DFT results

Meep, on r2SCAN with the gap of HSE06 gives Re2MnCuSi5 [Imm2] a WGP extinction ratio at 365 nm of 43.0 dB and a WGP transmission T (λ = 365 nm) of 51 %.
DFT (r2SCAN) predicts that KScO2 [R-3m] has a calculated bandgap of 4.2 eV.